Calculated properties

Compound; Space group; Theory; Result
RhSbS₄; C2/m; r²SCAN+rVV10; "conduction-band effective mass normal to the (001) plane 1.7 m_0; electron effective mass along the b axis 2.3 m_0; electron effective mass along the a axis 6.2 m_0"
LaNpN₃; Imma; DFT-r2SCAN; "electron effective mass along the b axis 0.86 m_0; electron mass parallel to the c-axis 0.90 m_0; electron effective mass along the a axis 1.1 m_0"
SrPb2UO8; Cmmm; DFT-r2SCAN; "electron mass parallel to the c-axis 0.45 m_0; electron effective mass along the b axis 0.81 m_0; electron effective mass along the a axis 2.7 m_0"
Ba₂Mn(PO₄)₂; P2₁/c; r²SCAN+U; "electron effective mass along an axis tilted 18 degrees from [101̄] 0.49 m_0; electron effective mass along the b axis 0.50 m_0; m_e* (33° from a*) 0.55 m_0"
C₁₃H₁₃N₃O₂; P2₁; r²SCAN+rVV10; "electron effective mass along the b axis 2.0 m_0; electron effective mass along the a axis 7.7 m_0"
Cs₅CdNi₄F₁₅; P6₃/mmc; r²SCAN+U; m_e* in the ab plane 14 m_0
Ba₅Sb₂OS; P4/mmm; r²SCAN+rVV10; "m_e* in the ab plane 0.22 m_0; electron mass parallel to the c-axis 0.99 m_0"
strontiohurlbutite (SrBe₂(PO₄)₂); -; DFT-r2SCAN; "m_e* at 15° from the ab-plane normal 0.51 m_0; electron effective mass along the b axis 0.54 m_0; electron mass 15° off the a-axis 0.55 m_0"
Bi₂GeO₅; Pnma; DFT-r2SCAN; "electron effective mass along the b axis 0.40 m_0; electron effective mass along the a axis 0.84 m_0; electron mass parallel to the c-axis 1.5 m_0"
AgMnO₂; C2/m; r²SCAN+U; "m_e* (2° from [001]) 0.87 m_0; electron effective mass along the b axis 0.88 m_0; m_e* (2° from a*) 1.5 m_0"
GaGeAsSe; P3m1; r²SCAN+rVV10; "m_e* in the ab plane 0.24 m_0; electron mass parallel to the c-axis 0.30 m_0"
TlBaPaS₄; I4mm; r²SCAN+rVV10; m_e* in the ab plane 1.9 m_0
CaYCuTeSe₂; Cmcm; r²SCAN+rVV10; "electron effective mass along the a axis 0.34 m_0; electron mass parallel to the c-axis 1.2 m_0; electron effective mass along the b axis 2.0 m_0"
FrIF₆; R3̄; DFT-r2SCAN; "m_e* in the ab plane 3.0 m_0; electron mass parallel to the c-axis 4.0 m_0"
RaGd₂CoO₅; Immm; r²SCAN+U; "electron mass parallel to the c-axis 0.64 m_0; electron effective mass along the a axis 1.0 m_0; electron effective mass along the b axis 1.1 m_0"
PbAl₂Sb₂O₇; R32; DFT-r2SCAN; m_e* in the ab plane 0.60 m_0
K3NbO(HF2)F5; C2/c; DFT-r2SCAN; electron effective mass along an axis tilted 5 degrees from [101̄] 41 m_0
C₃₆H₃₀As₂N₂O₄Pd; P1̄; r²SCAN+rVV10; "effective electron mass along a direction 24° from [010] 5.0 m_0; m_e* (3° from [001]) 6.4 m_0; m_e* (4° from a*) 33 m_0"
ordered Hg₀.₅Cd₀.₅ReO₄; C2/m; r²SCAN+rVV10; "m_e* (5° from [001]) 2.3 m_0; electron effective mass along the b axis 3.5 m_0; m_e* (5° from a*) 4.8 m_0"
AgTeO2F; P21/m; r²SCAN+rVV10; "electron effective mass along an axis tilted 18 degrees from [101] 0.50 m_0; electron effective mass along an axis tilted 4 degrees from [101̄] 0.64 m_0; electron effective mass along the b axis 0.94 m_0"
Ca₂NI; P6₃/mmc; DFT-r2SCAN; "m_e* in the ab plane 0.64 m_0; electron mass parallel to the c-axis 1.1 m_0"
NaYTeSe; R3m; r²SCAN+rVV10; "m_e* in the ab plane 0.45 m_0; electron mass parallel to the c-axis 0.68 m_0"
nickel(III) phosphate (NiPO₄); P2₁/c; r²SCAN+U; "m_e* (11° from a*) 7.2 m_0; m_e* (11° from [001]) 8.7 m_0; electron effective mass along the b axis 20 m_0"
Ag2Nb4O11; R-3c; DFT-r2SCAN; "m_e* in the ab plane 2.6 m_0; electron mass parallel to the c-axis 1.2 m_0"